{"compound": "Ba3NTl", "space_group": "P63/mmc", "method": "PBEsol", "density [g/cm³]": 6.15, "states at Fermi level [per eV per atom]": 0.88}
{"compound": "O2Ti(B)", "experiment": "density 3.73 g/cm³ (TiO2(B), monoclinic); TiO2 (rutile, P42/mnm): cohesive energy 458 kcal/mol", "method": "r²SCAN", "density [g/cm³]": 3.72, "cohesive energy [eV/atom]": 6.78}
{"compound": "Ag2AlBS4", "space_group": "I-4", "method": "r²SCAN", "density [g/cm³]": 4.25, "energy above competing phases [meV/atom]": 27, "cohesive energy [eV/atom]": 4.03}
{"compound": "BiCsSe2", "space_group": "C2/c", "method": "PBE", "density [g/cm³]": 4.68, "energy above competing phases [meV/atom]": 26, "cohesive energy [eV/atom]": 2.88}
{"compound": "CCdO6Re", "space_group": "P-1", "method": "r²SCAN", "density [g/cm³]": 4.67, "energy above competing phases [meV/atom]": 88, "cohesive energy [eV/atom]": 5.23}
{"compound": "SiTaW", "space_group": "P-62m", "method": "PBE", "density [g/cm³]": 14.02, "energy above competing phases [meV/atom]": -22, "cohesive energy [eV/atom]": 7.45, "states at Fermi level [per eV per atom]": 0.32}
{"compound": "F3GaH3N", "space_group": "Aem2", "method": "r2SCAN+rVV10", "density [g/cm³]": 3.40, "energy above competing phases [meV/atom]": -16, "cohesive energy [eV/atom]": 3.93}
{"compound": "B4RhRu3Ta2", "space_group": "P1", "method": "r²SCAN", "density [g/cm³]": 11.99, "energy above competing phases [meV/atom]": 26, "cohesive energy [eV/atom]": 7.05, "states at Fermi level [per eV per atom]": 0.56}
{"compound": "I2Pb2S", "space_group": "R-3m", "method": "r2SCAN+rVV10", "density [g/cm³]": 6.64, "cohesive energy [eV/atom]": 3.13}
{"compound": "RhH2", "space_group": "Fm-3m", "method": "r²SCAN", "density [g/cm³]": 8.60, "energy above competing phases [meV/atom]": 22, "cohesive energy [eV/atom]": 3.37, "states at Fermi level [per eV per atom]": 0.24}
{"compound": "BaPd3Be2", "space_group": "P6/mmm", "method": "r²SCAN", "density [g/cm³]": 8.01, "cohesive energy [eV/atom]": 4.19, "states at Fermi level [per eV per atom]": 0.317}
{"compound": "CoLi2RhS4", "space_group": "P2/m", "method": "r²SCAN", "density [g/cm³]": 4.21, "energy above competing phases [meV/atom]": 5, "cohesive energy [eV/atom]": 4.07}